Calculated properties

Q: What does HISS give for a (10-10) thin film of SrLa2Cu6 (film thickness ca. 13 Å, Miller–Bravais indices {11-20} in the hexagonal parent, Ni substitution at the outermost Cu positions)?
A: The density of states within about 0.2 eV of the Fermi level is 0.302 states/eV per atom.

Q: What does r²SCAN give for BaPdCuSb2 in No. 129 (remark: doubtful)?
A: The density of states within about 0.2 eV of the Fermi level is 0.353 states/eV per atom.

Task: estimate the r²SCAN result for the (010) surface of Ba4Sr3Ca2 in No. 12 (10.0 Å thin film).
Answer: density of states within about 0.2 eV of the Fermi level 1.479 states/eV per atom

Task: estimate the r2SCAN+D4 result for Mg2Au3Ag3 in No. 71.
Answer: density of states within about 0.2 eV of the Fermi level 0.273 states/eV per atom

Task: estimate the HSE03 result for the (100) surface of CrCo3 in No. 139 (3.5 Å thin film).
Answer: density of states within about 0.2 eV of the Fermi level 0.305 states/eV per atom, spin polarisation near the Fermi level -22.35 % and largest spin moment on one atom 3.739 μB

Q: What does GGA-PBEsol give for the (010) surface of Pt5AgZn6 in No. 65 (18.0 Å thin film)?
A: The density of states within about 0.2 eV of the Fermi level is 0.296 states/eV per atom.

Q: What does GGA-PBEsol give for the (100) surface of CaMgAg5 in I-4m2 (3.5 Å film) (remark: doubtful)?
A: The density of states within about 0.2 eV of the Fermi level is 0.359 states/eV per atom.

Task: estimate the GGA-PBEsol result for the (10-10) surface of Ti3Co2Ga3 in P-62m (5.7 Å film).
Answer: density of states within about 0.2 eV of the Fermi level 0.799 states/eV per atom

Q: What does r²SCAN give for the (010) surface of FeCo3Pt in No. 11 (7.2 Å thin film)?
A: The density of states within about 0.2 eV of the Fermi level is 0.777 states/eV per atom, the spin polarisation near the Fermi level is -57.78 % and the largest spin moment on one atom is 3.198 μB.

Q: What does HSE give for the (110) surface of InAl5 in No. 123 (4.2 Å thin film) (remark: doubtful)?
A: The density of states within about 0.2 eV of the Fermi level is 0.469 states/eV per atom.

Q: What does r2SCAN+rVV10 give for the (010) surface of Ni3Cu7 in No. 12 (7.1 Å thin film)?
A: The density of states within about 0.2 eV of the Fermi level is 0.721 states/eV per atom.

Q: What does r2SCAN+SOC give for the (001) surface of TaRh2 in No. 63 (7.8 Å thin film)?
A: The density of states within about 0.2 eV of the Fermi level is 0.736 states/eV per atom.

Q: What does HSE give for a (001) thin film of YFe4Sn6 (roughly 9 angstroms thick, using the ordered phase's crystallographic axes, outermost tin atoms replaced by germanium)?
A: The density of states within about 0.2 eV of the Fermi level is 0.255 states/eV per atom, the spin polarisation near the Fermi level is 14.51 % and the largest spin moment on one atom is 2.800 μB.

Q: What does HSE give for the (100) surface of Rh5Ge3 in No. 55 (5.4 Å thin film)?
A: The density of states within about 0.2 eV of the Fermi level is 0.515 states/eV per atom.

Task: estimate the HSE result for the (311) surface of L12 ScRh3 (4.7 Å thin film).
Answer: density of states within about 0.2 eV of the Fermi level 0.879 states/eV per atom

Q: What does r2SCAN+rVV10 give for the (11-20) surface of 1T-PdSe2 (9.4 Å thin film)?
A: The density of states within about 0.2 eV of the Fermi level is 0.225 states/eV per atom.